First-principles data

* Pt8In2As in P4/mmm, #123, r2SCAN-optimized geometry: LAK + Boltzmann transport with a constant relaxation time (remark: the same calculation in r2SCAN missed its lab check on Hall coefficients for a constant mean free path) 295 K ordinary Hall coeff. (low field, B along a, − for electrons, + for holes) 5.14 ×10⁻¹⁰ m³/C, weak-field ordinary Hall constant at 295 K for a c-axis field (positive if hole-like) 8.87 ×10⁻¹⁰ m³/C, orientationally averaged weak-field ordinary Hall coefficient at 295 K 6.38 ×10⁻¹⁰ m³/C
* LaNi4B in P6/mmm, r2SCAN structure: LAK + Boltzmann transport with a constant relaxation time (remark: the same calculation in r2SCAN missed its lab check on Hall coefficients for a constant mean free path; so anisotropic that a polycrystal's value can lie far from the mean) 295 K ordinary Hall coeff. (low field, B along a, − for electrons, + for holes) 2.76 ×10⁻¹⁰ m³/C, weak-field ordinary Hall constant at 295 K for a c-axis field (positive if hole-like) 7.54 ×10⁻¹⁰ m³/C, orientationally averaged weak-field ordinary Hall coefficient at 295 K 4.35 ×10⁻¹⁰ m³/C
* La3Sn4 in Cmcm, #63, r²SCAN geometry, a < b < c setting: r2SCAN with spin–orbit coupling + Boltzmann transport with a constant mean free path (remark: the same calculation in r2SCAN missed its lab check) 295 K ordinary Hall coeff. (low field, B along a, − for electrons, + for holes) 2.17 ×10⁻¹⁰ m³/C, weak-field ordinary Hall coefficient at 295 K with the magnetic field along the b axis 16.3 ×10⁻¹⁰ m³/C, weak-field ordinary Hall constant at 295 K for a c-axis field (positive if hole-like) 11.5 ×10⁻¹⁰ m³/C, orientationally averaged weak-field ordinary Hall coefficient at 295 K 9.97 ×10⁻¹⁰ m³/C
* hexagonal Mg2Ni, r2SCAN-optimized geometry: r2SCAN + Boltzmann transport with a constant relaxation time (remark: this method missed its lab check on Hall coefficients for a constant mean free path; the mean Hall coefficient's sign depends on the scattering that is assumed) 295 K ordinary Hall coeff. (low field, B along a, − for electrons, + for holes) 1.44 ×10⁻¹⁰ m³/C, weak-field ordinary Hall constant at 295 K for a c-axis field (positive if hole-like) 0.656 ×10⁻¹⁰ m³/C, orientationally averaged weak-field ordinary Hall coefficient at 295 K 1.18 ×10⁻¹⁰ m³/C
* TiOsSi in Ima2, #46, DFT-r2SCAN optimised structure, c_0 < a_0 < b_0: LAK + Boltzmann transport with a constant relaxation time (remark: the same calculation in r2SCAN missed its lab check on Hall coefficients for a constant mean free path; a component's sign depends on the scattering that is assumed; so anisotropic that a polycrystal's value can lie far from the mean) 295 K ordinary Hall coeff. (low field, B along a, − for electrons, + for holes) -4.27 ×10⁻¹⁰ m³/C, weak-field ordinary Hall coefficient at 295 K with the magnetic field along the b axis 5.33 ×10⁻¹⁰ m³/C, weak-field ordinary Hall constant at 295 K for a c-axis field (positive if hole-like) -1.88 ×10⁻¹⁰ m³/C, orientationally averaged weak-field ordinary Hall coefficient at 295 K -0.272 ×10⁻¹⁰ m³/C
* Ca2Pd2Ge in Fdd2, r2SCAN structure, axes c < a < b: r2SCAN with spin–orbit coupling + Boltzmann transport with a constant mean free path (remark: the same calculation in r2SCAN missed its lab check; the mean Hall coefficient's sign depends on the scattering that is assumed; so anisotropic that a polycrystal's value can lie far from the mean) 295 K ordinary Hall coeff. (low field, B along a, − for electrons, + for holes) -53.2 ×10⁻¹⁰ m³/C, weak-field ordinary Hall coefficient at 295 K with the magnetic field along the b axis -30.8 ×10⁻¹⁰ m³/C, weak-field ordinary Hall constant at 295 K for a c-axis field (positive if hole-like) -3.96 ×10⁻¹⁰ m³/C, orientationally averaged weak-field ordinary Hall coefficient at 295 K -29.3 ×10⁻¹⁰ m³/C
* LaRuGe in P4/nmm, r2SCAN structure: PBEsol + Boltzmann transport with a constant relaxation time (remark: the same calculation in r2SCAN missed its lab check on Hall coefficients for a constant mean free path; a component's sign depends on the scattering that is assumed) 295 K ordinary Hall coeff. (low field, B along a, − for electrons, + for holes) -0.564 ×10⁻¹⁰ m³/C, weak-field ordinary Hall constant at 295 K for a c-axis field (positive if hole-like) 3.88 ×10⁻¹⁰ m³/C, orientationally averaged weak-field ordinary Hall coefficient at 295 K 0.917 ×10⁻¹⁰ m³/C
* C49 titanium disilicide in Cmcm, #63, r²SCAN geometry, a < c < b setting: r2SCAN + Boltzmann transport with a constant relaxation time (remark: this method missed its lab check on Hall coefficients for a constant mean free path; a component's sign depends on the scattering that is assumed; so anisotropic that a polycrystal's value can lie far from the mean) 295 K ordinary Hall coeff. (low field, B along a, − for electrons, + for holes) -13.6 ×10⁻¹⁰ m³/C, weak-field ordinary Hall coefficient at 295 K with the magnetic field along the b axis -1.40 ×10⁻¹⁰ m³/C, weak-field ordinary Hall constant at 295 K for a c-axis field (positive if hole-like) -4.05 ×10⁻¹⁰ m³/C, orientationally averaged weak-field ordinary Hall coefficient at 295 K -6.35 ×10⁻¹⁰ m³/C
* V5SiB2 T2 phase, r2SCAN-optimized geometry: r2SCAN + Boltzmann transport with a constant relaxation time (remark: this method missed its lab check on Hall coefficients for a constant mean free path) 295 K ordinary Hall coeff. (low field, B along a, − for electrons, + for holes) 4.19 ×10⁻¹⁰ m³/C, weak-field ordinary Hall constant at 295 K for a c-axis field (positive if hole-like) 7.84 ×10⁻¹⁰ m³/C, orientationally averaged weak-field ordinary Hall coefficient at 295 K 5.41 ×10⁻¹⁰ m³/C
* V8N in P42/mnm, #136, r2SCAN-optimized geometry: PBEsol + Boltzmann transport with a constant relaxation time (remark: the same calculation in r2SCAN missed its lab check on Hall coefficients for a constant mean free path; so anisotropic that a polycrystal's value can lie far from the mean) 295 K ordinary Hall coeff. (low field, B along a, − for electrons, + for holes) 0.761 ×10⁻¹⁰ m³/C, weak-field ordinary Hall constant at 295 K for a c-axis field (positive if hole-like) 3.85 ×10⁻¹⁰ m³/C, orientationally averaged weak-field ordinary Hall coefficient at 295 K 1.79 ×10⁻¹⁰ m³/C
* Chevrel phase CdMo6Se8, r2SCAN-optimized geometry: HSE06 + Boltzmann transport with a constant mean free path (remark: the same calculation in r2SCAN missed its lab check) 295 K ordinary Hall coeff. (low field, B along a, − for electrons, + for holes) 6.59 ×10⁻¹⁰ m³/C, weak-field ordinary Hall constant at 295 K for a c-axis field (positive if hole-like) 12.1 ×10⁻¹⁰ m³/C, orientationally averaged weak-field ordinary Hall coefficient at 295 K 8.44 ×10⁻¹⁰ m³/C
* La3Cu4P4O2 in I4/mmm, #139, r2SCAN-optimized geometry: PBEsol + Boltzmann transport with a constant mean free path (remark: the same calculation in r2SCAN missed its lab check; a component's sign depends on the scattering that is assumed; may not be converged; so anisotropic that a polycrystal's value can lie far from the mean) 295 K ordinary Hall coeff. (low field, B along a, − for electrons, + for holes) 13.2 ×10⁻¹⁰ m³/C, weak-field ordinary Hall constant at 295 K for a c-axis field (positive if hole-like) 3.00 ×10⁻¹⁰ m³/C, orientationally averaged weak-field ordinary Hall coefficient at 295 K 9.78 ×10⁻¹⁰ m³/C
* monoclinic cobalt monogermanide, r2SCAN-optimized geometry with lattice parameters b < c < a: r2SCAN with spin–orbit coupling + Boltzmann transport with a constant mean free path (remark: the same calculation in r2SCAN missed its lab check; so anisotropic that a polycrystal's value can lie far from the mean) orientationally averaged weak-field ordinary Hall coefficient at 295 K 0.529 ×10⁻¹⁰ m³/C
* L12 ScRh3, r2SCAN-optimized geometry: PBEsol + Boltzmann transport with a constant mean free path (remark: the same calculation in r2SCAN missed its lab check; the mean Hall coefficient's sign depends on the scattering that is assumed) ordinary R_H (295 K, B → 0) -0.243 ×10⁻¹⁰ m³/C
* Ir4Si5 in P21/m, r2SCAN structure, axes b < a < c: r2SCAN + Boltzmann transport with a constant relaxation time (remark: this method missed its lab check on Hall coefficients for a constant mean free path; so anisotropic that a polycrystal's value can lie far from the mean) orientationally averaged weak-field ordinary Hall coefficient at 295 K -5.64 ×10⁻¹⁰ m³/C
* Cu3Au-type NbIr3, r2SCAN-optimized geometry: HSE06 + Boltzmann transport with a constant relaxation time (remark: the same calculation in r2SCAN missed its lab check on Hall coefficients for a constant mean free path) ordinary R_H (295 K, B → 0) 3.76 ×10⁻¹⁰ m³/C